Computed values

Calculations on bis(ethylbenzene)molybdenum adsorbed on a full inhibitor layer of trimethoxy(propyl)silane (bound by Si(nPr)(OMe)3 + H* → SiC5H13O2* + CH4O; 2.8 per nm²), less one molecule per cell, on a-SiO2 with an OH site density of 4.1 sites/nm² (1.45 nm² supercell) with transition-state theory on r2SCAN+rVV10 (remark: not checked against measurements; one patch of a glass that a learned potential made; the slab has a lower form; with estimated vibrations) yield an Arrhenius activation energy for molecular desorption (250 °C) of 0.80 eV, a log10 of the prefactor of molecular desorption in s⁻¹ at 250 °C of 18.4, a log10 of the rate coefficient for molecular desorption in s⁻¹ at 150 °C of 8.9, a log10 of the rate coefficient for molecular desorption in s⁻¹ at 250 °C of 10.7 and a log10 of the rate coefficient for molecular desorption in s⁻¹ at 350 °C of 12.0.

Calculations on MoCl5 adsorbed on a full inhibitor layer of benzotriazole (bound by benzotriazole + NH2* → C6H4N3* + NH3; 3.4 per nm²) on amorphous Si3N4 with 4.3 NH2 and 4.3 NH per nm² (1.16 nm² cell) with transition-state theory on optB88-vdW//r2SCAN+rVV10 (remark: not checked against measurements; one patch of a glass that a learned potential made; the slab has a lower form; with estimated vibrations) yield an Arrhenius activation energy for molecular desorption (400 °C) of 0.78 eV, a log10 of the rate coefficient for molecular desorption in s⁻¹ at 250 °C of 9.0, a log10 of the rate coefficient for molecular desorption in s⁻¹ at 400 °C of 10.7 and a log10 of the rate coefficient for molecular desorption in s⁻¹ at 550 °C of 11.8.

Calculations on tetrakis(ethylmethylamido)hafnium adsorbed on a full inhibitor layer of 3-hexyne (bound by hexyne → C6H9* + ½ H2; 3.4 per nm²), less one molecule per cell, on clean (110) surface of tungsten (1.48 nm² supercell) with transition-state theory on optB88-vdW//r2SCAN+rVV10 (remark: not checked against measurements; with estimated vibrations) yield an Arrhenius activation energy for molecular desorption (250 °C) of 1.12 eV, a log10 of the rate coefficient for molecular desorption in s⁻¹ at 150 °C of 7.1, a log10 of the rate coefficient for molecular desorption in s⁻¹ at 250 °C of 9.7 and a log10 of the rate coefficient for molecular desorption in s⁻¹ at 350 °C of 11.4.

Calculations on bis(ethylcyclopentadienyl)ruthenium adsorbed on a full inhibitor layer of N,N-dimethylaniline (bound by PhNMe2 → C8H10N* + ½ H2; 2.2 per nm²), less one molecule per cell, on clean TiN(100) (1.78 nm² supercell) with transition-state theory on r2SCAN+rVV10 (remark: not checked against measurements; its electronic state is in doubt; with estimated vibrations) yield an Arrhenius activation energy for molecular desorption (250 °C) of 1.25 eV, a log10 of the prefactor of molecular desorption in s⁻¹ at 250 °C of 18.2, a log10 of the rate coefficient for molecular desorption in s⁻¹ at 150 °C of 3.3, a log10 of the rate coefficient for molecular desorption in s⁻¹ at 250 °C of 6.2 and a log10 of the rate coefficient for molecular desorption in s⁻¹ at 350 °C of 8.1.

With transition-state theory on rev-vdW-DF2//r2SCAN+rVV10, we obtain for tricarbonyl(2,3-dimethylbutadiene)ruthenium adsorbed on (2×1)-O/Mo(110) with 1/2 ML of O at 3-fold sites (1.12 nm² supercell) (remark: not checked against measurements; includes a rearrangement of the surface) an Arrhenius activation energy for molecular desorption (250 °C) of 1.95 eV, a log10 of the rate coefficient for molecular desorption in s⁻¹ at 150 °C of -2.1, a log10 of the rate coefficient for molecular desorption in s⁻¹ at 250 °C of 2.4, a log10 of the rate coefficient for molecular desorption in s⁻¹ at 350 °C of 5.4 and a log10 of the rate coefficient for molecular desorption in s⁻¹ at 450 °C of 7.5.

Calculations on ethanethiol adsorbed on amorphous Al2O3 with 7.2 OH per nm² (1.11 nm² cell) with transition-state theory on optB88-vdW//r2SCAN+rVV10 (remark: not checked against measurements; one patch of a glass that a learned potential made; the slab has a lower form) yield an Arrhenius activation energy for molecular desorption (250 °C) of 0.78 eV, a log10 of the rate coefficient for molecular desorption in s⁻¹ at 150 °C of 7.7, a log10 of the rate coefficient for molecular desorption in s⁻¹ at 250 °C of 9.5, a log10 of the rate coefficient for molecular desorption in s⁻¹ at 350 °C of 10.7 and a log10 of the rate coefficient for molecular desorption in s⁻¹ at 450 °C of 11.5.

With transition-state theory on optB88-vdW//r2SCAN+rVV10, we obtain for tetrakis(ethylmethylamido)hafnium adsorbed on a full inhibitor layer of (dimethylamino)trimethylsilane (bound by SiMe3(NMe2) → SiC5H14N* + ½ H2; 1.9 per nm²), less one molecule per cell, on clean (0001) surface of ruthenium (1.57 nm² supercell) (remark: not checked against measurements; the inhibitors move aside, over an unknown barrier; with estimated vibrations) an Arrhenius activation energy for molecular desorption (250 °C) of 2.45 eV, a log10 of the rate coefficient for molecular desorption in s⁻¹ at 150 °C of -5.4, a log10 of the rate coefficient for molecular desorption in s⁻¹ at 250 °C of 0.2 and a log10 of the rate coefficient for molecular desorption in s⁻¹ at 350 °C of 4.0.

With transition-state theory on r2SCAN+rVV10, we obtain for FC6H4NH2 adsorbed on clean (111) surface of copper (0.88 nm² supercell) an Arrhenius activation energy for molecular desorption (250 °C) of 1.07 eV, a log10 of the prefactor of molecular desorption in s⁻¹ at 250 °C of 17.4, a log10 of the rate coefficient for molecular desorption in s⁻¹ at 150 °C of 4.6, a log10 of the rate coefficient for molecular desorption in s⁻¹ at 250 °C of 7.1, a log10 of the rate coefficient for molecular desorption in s⁻¹ at 350 °C of 8.7 and a log10 of the rate coefficient for molecular desorption in s⁻¹ at 450 °C of 9.9.